We ran r²SCAN on Fe6Ga6Y (Immm) and found that its occupation n_4p per Ga atom is 2.3 and its DOS-weighted average of E − EF over occupied Ga 4p states is -3.48 eV. We ran r²SCAN on LaMn2Si2 (I4/mmm) and found that its mean Bader atomic volume of lanthanum is 21.3 Å^3, its mean Bader atomic volume of manganese is 14.2 Å^3 and its mean Bader atomic volume of silicon is 21.4 Å^3.